Computed values

Calculations on interstitial F at the coincidence interface of tetragonal MoSi2(110) with N-terminated wurtzite AlN(000-1) (most stable site, one solute atom per 0.71 nm², matched at 4:9 surface cells, rotated by 0.1°, AlN strained by -2.8% and -3.1%) with DFT-r2SCAN (remark: an idealized interface, with no sites tried inside the AlN) yield a nearest Si neighbour distance from the F solute of 1.65 Å, a Bader charge on the F solute atom of -0.95 e and a Voronoi atomic volume of segregated F of 14.4 Å³.